Calculations on Na3Mn3BiP2 (P4/nmm) with r2SCAN+rVV10 yield a net magnetic moment μ of 0.00 Bohr magnetons per atom.
With r2SCAN, we obtain for monoclinic Ti₂TaC₂ (C2/m, No. 12) a net magnetic moment μ of 0.00 Bohr magnetons per atom.
With r2SCAN, we obtain for ScHf2V3Al3 (R-3m) a net magnetic moment μ of 0.00 Bohr magnetons per atom.
Calculations on monoclinic Sr(OH)₂·H₂O (Pc, No. 7) with r2SCAN+rVV10 yield a net magnetic moment μ of 0.00 Bohr magnetons per atom.